Simulation summary

When SiClCH3* → CH3* + SiCl* on Si-terminated tetragonal MoSi2(112) is calculated with rev-vdW-DF2 (remark: not checked against measurements; the surface itself rearranges), the ΔEr (each adsorbed species calculated separately) is -0.11 eV. We ran RPBE//r2SCAN+rVV10 on gaseous Al(CH3)3 (remark: only r2SCAN+rVV10 has a lab check's verdict) and found that its ΔE_dimerization per dimer (negative if bound) is -0.45 eV. When [Co(C3H3N2)(H2O)5]2+ in water (octahedral, quintet, ligand bound by 1 ring N; ligand, in any protonation state: imidazole) is calculated with B3LYP-D4/C-PCM with 12 explicit outer waters (remark: a ligand is largely a radical, so the oxidation state is only formal), the average Co–N(ring) bond length is 2.113 Å, the mean cobalt–oxygen distance for inner-sphere water ligands is 2.144 Å, the number of hydrogen bonds accepted from the solute by outer-shell water molecules is 9 and the number of solute–outer water hydrogen bonds with the solute as acceptor is 3. We ran HSE06 ΔSCF on r2SCAN+rVV10 geometries on a surface Si atom (bonded to 2 O and C, and to C of the adsorbate; 1.8 Å below the adsorbate-free surface's top heavy atom) beside reacted AlMe3 (split into C2H6Al (on O) and CH3 (on Si)) on SiO2 (amorphous, Si-CH3 coverage 4.1 nm⁻²) (adsorbed at an areal density of 0.69/nm²) (remark: its lab check passed, but had no case like this; one small patch, and a learned potential made the glass; other products may be lower) and found that its silicon 2p3/2 ionisation energy referred to the adsorbate-free surface's vacuum level after calibration against a single measured line is 106.84 eV and its XPS chemical shift of Si 2p3/2 from the substrate component is -1.27 eV. We ran PBE0-D3(BJ) on gaseous GaMe2(OtBu) and found that its shortest Ga–C bond distance between the central atom and a ligand is 1.946 Å, its longest Ga-C bond length, centre to ligand is 1.956 Å, its coordination bond length Ga-O, central atom to ligand is 1.790 Å, its partial charge on the central Ga from IAO population analysis is 1.01 e and its Bader charge of the central Ga atom is 1.47 e. We ran rev-vdW-DF2 on the Mg_Si defect in the topmost plane of the Si-terminated (011) surface of PtSi (c > a > b cell setting) (remark: this method missed its lab check on pure metals) and found that its E_f(Mg_Si) with respect to solid Mg and Si is -0.81 eV and its segregation energy ΔE_seg referenced to a like site 5.1 Å beneath the surface (negative values favour this site) is -0.35 eV. We ran PBE0-D3(BJ)//ωB97X-D3(BJ) on the gas-phase dissociative ionization e⁻ + CrOCl4 → CrCl4⁺ + O + 2 e⁻ (remark: not checked against measurements) and found that its thermodynamic energy threshold E_thr at 0 K is 12.28 eV. When the gas-phase protolysis Ru(C2H5)Cp(CO)2 + HCl → RuCpCl(CO)2 + C2H6 is calculated with ωB97M-V//ωB97X-D3(BJ), the κ_Eckart (highest TS, 100 °C) is 2.5, the κ_Eckart (highest TS, 200 °C) is 1.7, the κ_Eckart (highest TS, 300 °C) is 1.4 and the κ_Eckart (highest TS, 400 °C) is 1.3.